Computed values

## NaLaNb₂O₇ (sodium lanthanum niobium oxide) (I4̄m2, No. 119)
DFT-r2SCAN results
number of electrons in occupied 2p states per O atom: 4.9
normalized first moment of the occupied O 2p projected density of states about the VBM: -2.37 eV

## intermetallic Ca₃IrZn₃ (C2/m, No. 12)
DFT-r2SCAN results
CIE 1976 lightness: 79
CIE a*: 1
yellowness (b*): 1
CIELAB chroma: 2

## TiTa₂C₂ (titanium tantalum carbide) (C2/c, No. 15)
DFT-r2SCAN results
optical absorption per unit volume of a small spherical particle in water between 400 and 700 nm: 15 μm²/μm³
optical absorption per unit volume of a small spherical particle in water between 700 and 1350 nm: 5.6 μm²/μm³

## SrSeO₄ (Cmcm, No. 63)
r²SCAN+SOC results
valence-band spin splitting: 0.00 meV
k-linear spin-splitting coefficient of the valence band: 0.00 eV Å
conduction-band spin splitting Δc: 0.00 meV
SOC-induced spin-splitting parameter α (conduction band): 0.00 eV Å

## Ho₂NBrCl₂ (C2/m, No. 12)
DFT-HSE06 results
remark: 4f levels left out
theoretical minimum direct band gap: 3.51 eV

## YBi₄S₇ (yttrium bismuth sulfide) (Cm, No. 8)
r²SCAN+rVV10 results
bulk elastic modulus: 44 GPa

## intermetallic La₃Rh₂Zn₄ (C2/m, No. 12)
DFT-r2SCAN results
C11: 83.9 GPa
C12: 70.4 GPa
C13: 47.8 GPa
C22: 105 GPa
C23: 70.6 GPa
C33: 83.4 GPa

## HfPN3 (C2/c)
GW (G0W0 from r²SCAN) results
theoretical minimum direct band gap: 4.30 eV
renormalisation factor Z at the valence-band maximum: 0.78
quasiparticle renormalization factor Z at the CBM: 0.82
theoretical band-gap energy (incl. SOC): 3.80 eV
theoretical direct band gap with SOC: 4.30 eV